Within HSE06+D3(BJ), a sheet of Ga2TeS (P63mc) (2 layers) (remark: doubtful) is found to have an electron affinity χ of 3.57 eV. a Zn5S2SeTe2(11-20) slab (R3m) (4.0 Å film) was studied in HSE, where its electron affinity χ equals 2.69 eV. The (100) surface of Ni2Ge3O8 (C2/m) (4.7 Å film) was studied in r2SCAN+rVV10, where its electron affinity χ equals 3.83 eV. a SrHN(001) slab (Cmcm) (13.6 Å film) was studied in r²SCAN, where its electron affinity χ equals 1.09 eV. A freestanding sheet of SnGeSe4 (P2/m) (2 layers) was studied in LDA, where its electron affinity χ equals 5.73 eV. Within r²SCAN, a Cs4TeHI(100) slab (I4mm) (14.1 Å film) is found to have an electron affinity χ of 1.19 eV. a BaAs2Te2Se6(110) slab (P-1) (8.6 Å film) was studied in HSE, where its electron affinity χ equals 3.55 eV. The (010) surface of KCN (potassium cyanide) (Cc) (8.7 Å film) was studied in HSE, where its electron affinity χ equals 0.55 eV. Within HSE, a CsNa2CuS2(100) slab (I4/mmm) (4.9 Å film) is found to have an electron affinity χ of 1.54 eV. a SrCaMgP2(010) slab (Cmc2_1) (8.2 Å film) was studied in TASK, where its electron affinity χ equals 0.43 eV. Within PBEsol+D3(BJ), a β-potassium borohydride(100) slab (4.6 Å film) is found to have an electron affinity χ of 0.53 eV. Within BEEF-vdW, a Mg2Cd3S3Se2(11-20) slab (R3m) (8.3 Å film) is found to have an electron affinity χ of 4.22 eV. an In2GaAs2Sb(100) slab (I-4m2) (6.4 Å film) was studied in HSEsol, where its electron affinity χ equals 4.46 eV. Within HSEsol, a La2ZnCrO6(11-20) slab (R-3) (8.3 Å film) is found to have an electron affinity χ of 4.28 eV. Within r²SCAN, a BaVSn2F8(010) slab (P-1) (11.0 Å film) is found to have an electron affinity χ of 2.24 eV. a SiSn(001) slab (I2_13) (7.1 Å film, hydrogen-capped) was studied in r2SCAN+SOC, where its electron affinity χ equals 3.91 eV.